Calculated properties

Task: estimate the r²SCAN ΔSCF on r²SCAN+rVV10 geometries result for a surface Ag atom (bonded to 9 Ag, and to Al of the adsorbate; level with the adsorbate-free surface's top heavy atom; one of 3 alike) beside the adsorbed product of the step AlMe3 → AlMe2* + Me* on clean Ag(111) surface (θ = 0.87 nm⁻²) (remark: its lab check passed, but had no case like this; the product may have lower forms).
Answer: Ag 3d5/2 binding energy (referenced to the Fermi level, calibrated to one measured line) 368.35 eV, Ag 3d5/2 CLS relative to the substrate component 0.03 eV, initial-state Ag 3d5/2 chemical shift referenced to the substrate signal 0.02 eV and Ag 3d5/2 XPS shift due to final-state effects, measured from the substrate's own peak 0.01 eV